Crystal  Space group  Case  Theory  Remark  Result
W$_{3}$Si$_{4}$  #139  -  PBEsol  -  N(E) within ~0.2 eV of E$_{F}$ 0.166 states/eV per atom; Hill shear modulus 189.4 GPa; isotropic Young's modulus in the Voigt–Reuss–Hill (VRH) scheme 452.0 GPa; second-order elastic constant C$_{11}$ 412.1 GPa; second-order elastic constant C$_{12}$ 163.8 GPa; second-order elastic constant C$_{13}$ 140.6 GPa
Co11Si5  Pm-3m  -  r²SCAN+rVV10  -  enthalpy of formation -0.31 eV atom⁻¹
CoMgGe  #129  -  PBEsol  -  N(E) within ~0.2 eV of E$_{F}$ 0.610 states/eV per atom
Cu3Co4Ag  Cm  -  PET-OMat-S (machine-learned potential)  without LO-TO splitting  maximum zone-center phonon frequency (no LO-TO splitting) 288 cm-1
Fe$_{9}$Co$_{2}$Ni  #123  -  PBEsol  -  enthalpy of formation 0.00 eV atom⁻¹
K$_{2}$NbCl$_{2}$Br$_{4}$  #12  -  r²SCAN  -  cell volume per atom 30.3 Å3/atom
TaCu$_{6}$Al$_{5}$  #65  +2.4% isotropic strain within the (001) plane  mBEEF  -  N(E) within ~0.4 eV of E$_{F}$ 0.394 states/eV per atom
GeSi5C6  P-4m2  -  PBEsol  -  second-order elastic constant C$_{33}$ 374.9 GPa; second-order elastic constant C$_{44}$ 233.0 GPa; Voigt-Reuss-Hill Poisson ratio ν$_{VRH}$ 0.173; H$_{V}$ (empirical estimate) 27.22 GPa; polycrystalline longitudinal elastic wave velocity v$_{l}$ 11.06 km s⁻¹; v$_{t}$ (polycrystal) 6.958 km s⁻¹